Calculated properties

amorphous InGaO_x (In/Ga = 1/1), Ga atom (bonded to 4 O; 3.67 Å from the defect) at interstitial H (charge -1; as a hydroxyl; nearest metals Ga at 2.6 Å, In at 2.7 Å, In at 2.9 Å, In at 2.9 Å and Ga at 2.9 Å) by HSE06 on r2SCAN geometries (remark: such values missed their lab check; a learned potential made the glass; metals trap two of the electrons, and in HSE06 such forms are almost never as stable as charge +1) → ⁷¹Ga quadrupolar coupling constant C_Q 13.2 MHz
sapphire (Al<sub>2</sub>O<sub>3</sub>), Pt substitutional on Al, charge -2, spin 1/2, about C1 symmetry, nucleus: O with 3 Al at 1.78 to 1.88 Å, 2.54 Å from the atom with the most spin by HSE (remark: this charge is never the stable one) → isotropic ¹⁷O hyperfine constant A<sub>iso</sub> -31.4 MHz, anisotropic part b of the ¹⁷O hyperfine interaction (A∥ = a<sub>iso</sub> + 2b) -7.42 MHz, ¹⁷O quadrupole coupling constant 2.62 MHz, EFG asymmetry parameter η 0.86, spin density integrated over the atom's Voronoi cell 0.048 electrons, local s-channel spin population (PAW-sphere projection) 0.004 electrons
hydroxylated monoclinic HfO<sub>2</sub>(-111) surface with terminal and bridging OH densities of 2.3 and 2.3 nm⁻², respectively, reaction O-H* + Ga(NMe2)3 → O-Ga(NMe2)2* + HNMe2 (first ligand exchange), 1.31 nm² cell by r2SCAN+rVV10 (remark: this method missed its lab check on barriers; the reference surface relaxed to a lower form; the surface rearranged as it relaxed) → activation energy from the adsorbed state 0.51 eV, ΔE‡ measured from the infinitely separated reactants -2.70 eV, reverse barrier height with respect to the products in their adsorbed state 1.04 eV, E<sub>a</sub>,overall incl. desorption (largest energy increase from any state to a later one) 0.83 eV
Ge(100)-(2×1) surface with every dimer terminated by one H per atom, loaded with 1.6 HF/nm², 1.28 nm² cell by r2SCAN+rVV10 (remark: a rebuilt layer, which a real surface needn't reach) → broken backbonds per supercell 2
Ti-substituted Pca2₁ ZrO<sub>2</sub>, 12.5% of cation sites, (111) film at -2% biaxial strain, one quasi-random Zr28Ti4O64 cell, uniform polarization reversal through the tetragonal structure by HSE06 on r2SCAN+rVV10 geometries (remark: the tetragonal structure is distorted) → calculated bandgap (at the transition state) 4.9 eV
O-deficient, Ca-doped monoclinic Hf<sub>0.75</sub>Zr<sub>0.25</sub>O<sub>2</sub> (P21/c), 6.25% of cation sites holding Ca and 3.12% of O sites empty for charge neutrality, stress-free, one quasi-random Hf23Zr7Ca2O62 cell by GGA-PBEsol (remark: not checked against measurements) → ΔE relative to the polar Pca2_1 phase -45.0 meV per formula unit
monoclinic ZrO<sub>2</sub> (P2<sub>1</sub>/c, #14), Hf substitutional on Zr next to a Cl substitutional on O, charge +1, on the O site with 3 Zr at 2.05 to 2.16 Å by r²SCAN → Bader charge on a single O atom at 4.9 Å from the defect centre -1.35 e, Bader charge on a single O atom at 5.0 Å from the defect centre -1.34 e, Bader charge on a single O atom at 5.4 Å from the defect centre -1.34 e
HfO<sub>2</sub> on InGa<sub>3</sub>Zn<sub>2</sub>O<sub>8</sub> (both amorphous), O vacancy with added 2 H (charge +4; 6.2 Å into the amorphous InGa3Zn2O8 from the interface; nearest its centre are O at 1.4 Å, H at 1.6 Å and H at 2.2 Å) in a stack by PBEsol on HSE06 geometries (remark: atoms' shifts narrowly missed their lab check; one small model of the interface; includes a wider rearrangement of the stack; atoms move off their sites; the passivant doesn't stay bonded at the defect) → O 1s ΔBE due to the defect (initial state, single atom, r = 3.4 Å from the defect centre) 0.09 eV, Zn 2p ΔBE due to the defect (initial state, single atom, r = 3.5 Å from the defect centre) 0.63 eV, O 1s ΔBE due to the defect (initial state, single atom, r = 3.6 Å from the defect centre) 0.68 eV, Ga 2p ΔBE due to the defect (initial state, single atom, r = 3.8 Å from the defect centre) 0.63 eV, In 3d ΔBE due to the defect (initial state, single atom, r = 4.4 Å from the defect centre) 0.53 eV, Ga 2p ΔBE due to the defect (initial state, single atom, r = 4.4 Å from the defect centre) 0.74 eV
OsAl (Pm-3m, #221), vacancy-assisted Cd migration, on Al's site, paired with a vacancy of Al by r²SCAN (remark: not checked against measurements; an upper bound; activation energies built on it missed their lab check) → E<sub>m</sub> (3D) 4.14 eV, E<sub>saddle</sub>,max (solute hops) − E<sub>min</sub> (solute–vacancy pair) 4.08 eV
rutile TiO2 (P42/mnm), W on Ti's site, net spin 1 μB at charge +1 and 2 μB at charge 0 by DD-r2SCAN (remark: depends on the cell's size) → total mass-weighted distortion ΔQ (+1/0) 1.57 amu^½ Å, maximum ionic displacement between the +1 and 0 charge states 0.09 Å
the aqueous cleavage of the Cd-Te bond of Cd(OH)(H2O)2-TeH (a cluster model of CdTe) by HBr, 3 further explicit waters, etchant at 1 mol/L, its parts already together, a path on which the metal first binds the new group by r2SCAN-D4/SMD//B3LYP-D4 (remark: this method missed its lab check; the metal has fewer neighbors than in many solids, so may react far more easily than its film; the metal may hold too few waters; ωB97M-V's barriers on metals are below measured ones) → Gibbs energy of activation at 25 °C taken as the largest increase from the reactants or any preceding minimum 53.4 kJ/mol, common logarithm of the transition-state theory (TST) rate per bond per second with 1 molar pre-associated etchant at 25 °C 3.4
4H-SiC (P63mc), Mg on Si's site next to a vacancy of Si, on the quasi-cubic site of Si and the quasi-cubic site of Si, net spin 0 μB at charge 0 and 1 μB at charge -1, in a metastable form at charge -1 by HSE (remark: the same atoms are lower as another defect; the spin is unsure; may be a broken-symmetry spin state; such values missed their lab check) → emission bandwidth at 0 K for electron capture by a center of charge 0 0.34 eV, emission FWHM at 0 K for hole capture in charge state -1 0.40 eV
monoclinic HfO2(001) between Ti3AlC(001) electrodes, Hf atom (bonded to 6 O at 2.04 to 2.47 Å and 1 H at 2.05 Å; bonded to the added H; 2.9 Å into the monoclinic HfO2(001) from the electrode's outer plane) at interstitial H (1.8 Å into the monoclinic HfO2(001) from the electrode's outer plane) in a stack by r²SCAN (remark: one small model of the interface; the stack's own moments are left out) → Hf Bader charge (ground state) 2.56 e, change in the atom's electron count on creating its core hole, for bands within about 1 eV of the Fermi level 0.67
amorphous In-Ga-Zn oxide (In:Ga:Zn = 5:1:6), In atom (bonded to 5 O; 3.90 Å from the defect) at an O vacancy holding two H (charge 0; as one H on metal and a hydroxyl; the missing O was bonded to 2 In and 1 Ga; nearest metals Ga at 1.9 Å, In at 2.3 Å, In at 2.5 Å, Zn at 3.2 Å and Zn at 3.8 Å) by r²SCAN (remark: such values missed their lab check, which had only other elements; a learned potential made the glass; it may ionize in a larger cell; the sign means little, as η is near 1) → ¹¹⁵In NMR quadrupolar coupling parameter C_Q -400 MHz, EFG asymmetry parameter η 0.99
HfB<sub>2</sub> (P6/mmm, #191), vacancy-assisted Nb migration, on Hf's site, paired with a vacancy of Hf, rich limits set by the pure elements or spontaneous vacancies, ignoring other compounds by optB86b-vdW on r2SCAN geometries (remark: the same calculation in r2SCAN missed its lab check; may not be converged with the cell's size; diffusion in real samples may be far faster) → diffusion activation energy at the equilibrium vacancy concentration under Hf-rich conditions 11.41 eV, diffusion activation energy at the equilibrium vacancy concentration under B-rich conditions 8.29 eV
adsorbed SiHBr<sub>3</sub> on Si-terminated Mo<sub>5</sub>Si<sub>3</sub>(110) by rev-vdW-DF2 → change in zero-point energy upon adsorption -0.02 eV, q<sub>Bader</sub>(ads) -0.07 e, Δφ on adsorption at 1.01 nm² per adsorbate -0.16 eV, highest harmonic vibrational frequency of the adsorbate 1916 cm⁻¹
substitutional fluorine impurity (F_O) in amorphous In-Ga-Zn-O of composition In:Ga:Zn = 1:3:6, at an O site originally bonded to Zn at 1.97 Å, Zn at 1.97 Å, Zn at 1.98 Å, Zn at 2.07 Å by HSE06 (relaxed in HSE06) (remark: a learned potential made the glass; not checked against measurements; one site in one model) → Fermi level, counted upwards from the conduction band minimum, at which the ion takes two electrons and parts into a neutral O vacancy and a distant ion (charge +1) 0.50 eV
isolated Ta adatom on Ru(0001) under 3% biaxial tensile strain by RPBE (remark: the same calculation in r2SCAN+rVV10 missed its lab check on metal adatoms) → adatom binding energy relative to the free atom (negative = bound) -7.388 eV
gaseous NiCl2(NHMe2), name: dichloro(dimethylamine)nickel by G0W0@ωB97X-D3(BJ)//ωB97X-D3(BJ) (remark: not checked against measurements) → binding energy of occupied level 25 counted down from the HOMO, degenerate levels counted once 14.8 eV, binding energy of occupied level 26 counted down from the HOMO, degenerate levels counted once 15.2 eV, binding energy of occupied level 27 counted down from the HOMO, degenerate levels counted once 15.2 eV, binding energy of occupied level 28 counted down from the HOMO, degenerate levels counted once 16.5 eV, binding energy of occupied level 29 counted down from the HOMO, degenerate levels counted once 17.1 eV, binding energy of occupied level 30 counted down from the HOMO, degenerate levels counted once 17.2 eV
reaction Ir(EtCp)(cod)* → Ir(cyclo[C(CHCH3)CHCHCHCH])(cod)* + H* on Ir(111) precovered with 3.7 CO per nm², 1.61 nm² cell, cod: 1,5-cyclooctadiene by optB88-vdW//rev-vdW-DF2 (remark: the same calculation in rev-vdW-DF2 missed its lab check on clean surfaces' barriers; it binds differently on the clean surface) → change in apparent activation energy relative to the clean surface, both measured from the gas phase -0.11 eV
wurtzite GaN (P63mc), Fe on Ga's site next to interstitial N, charge 0, spin 2, about Cs symmetry, nucleus: Fe with 5 N at 1.77 to 2.06 Å, part of the defect and with the most spin by r2SCAN on HSE06 geometries (remark: transition-metal guests' couplings missed their lab check; the orbital term is left out, and may be large) → A<sub>iso</sub>(⁵⁷Fe) -10.7 MHz, anisotropic ⁵⁷Fe hyperfine coupling constant b (A∥ = a + 2b) -3.68 MHz
bare zinc-blende ZnS(110), surface Zn atom (bonded to 3 S, and to O of the adsorbate; 2.0 Å below the adsorbate-free surface's top heavy atom) beside reacted O3 (split into 3 × O (on S and Zn)), coverage 0.82 per nm² by r2SCAN ΔSCF on r2SCAN+rVV10 geometries (remark: its lab check passed, but had no case like this; other products may be lower) → Zn 2p3/2 core-level shift with respect to the substrate line 0.08 eV, initial-state component of the Zn 2p3/2 binding energy shift with respect to the substrate line -0.24 eV, core-hole screening contribution to the Zn 2p3/2 BE shift relative to the substrate signal 0.32 eV
the reaction AlH(CH3)2* → Al(CH3)2* + H* on Al-terminated Al3Ta(110) precovered with 5.7 I per nm², 1.4 nm² cell by rev-vdW-DF2 (remark: this method missed its lab check on clean surfaces' barriers; it binds differently on the clean surface) → change in apparent activation energy relative to the clean surface, both measured from the gas phase 0.17 eV
hydroxylated rutile SnO<sub>2</sub>(110) with 4.7 on-top OH and 4.7 bridging OH per square nanometre, reaction O-ZnEt* + H2O → O-Zn(OH)* + C2H6 (co-reactant's ligand exchange; following O-H* + ZnEt2 → O-ZnEt* + C2H6; the grafted Zn is bonded to one O and one OH of the surface), 1.29 nm² cell by rev-vdW-DF2//r2SCAN+rVV10 (remark: not checked against measurements; other bonds change too; sensitive to the slab's thickness) → energy of the separated products relative to the separated reactants -0.76 eV, reaction energy ΔE, separated reactants → adsorbed products (before desorption) -1.09 eV, energy cost of desorbing the gaseous product from the surface 0.34 eV